According to PBE0-D3(BJ)/SMD//B3LYP-D4 with no outer waters and a literature proton hydration energy, the deprotonation of [CrO2Cl(OH)] to [CrO3Cl]⁻ and H⁺ in aqueous solution (remark: the same calculation in ωB97M-V/SMD missed its lab check; the method's mean absolute error on like measurements is 4.1 log units) has a pKa (25 °C) of -7.5.